Simulation summary

r2SCAN gives TaVO5 (P-1) a mean distance from V to its 6 nearest neighbours of 1.905 Å.

r2SCAN predicts that VTa4S8 (Cm) has a mean distance from V to its 6 nearest neighbours of 2.474 Å and a mean distance from Ta to its 6 nearest neighbours of 2.508 Å.

rev-vdW-DF2 gives Mo2VWSe8 (Cm) a mean distance from V to its 6 nearest neighbours of 2.488 Å and a mean distance from Mo to its 6 nearest neighbours of 2.537 Å.

r2SCAN gives VNbTaGe2 (Pmc21) a mean distance from V to its 6 nearest neighbours of 2.604 Å.

r2SCAN predicts that VTiO4 (P212121) has a mean distance from V to its 6 nearest neighbours of 1.940 Å.

r2SCAN predicts that VNb3O8 (Pm) has a mean distance from V to its 6 nearest neighbours of 2.048 Å and a mean distance from Nb to its 6 nearest neighbours of 2.037 Å.

r2SCAN gives NbVMoSi2 (Cmmm) a mean distance from V to its 6 nearest neighbours of 2.521 Å.

r2SCAN gives NbVO4 (C2/m) a mean distance from V to its 6 nearest neighbours of 2.010 Å.

r2SCAN predicts that VNb3O10 (P1) has a mean distance from V to its 6 nearest neighbours of 1.922 Å.

r2SCAN predicts that B-V2O5 (C2/c) has a mean distance from V to its 6 nearest neighbours of 1.907 Å.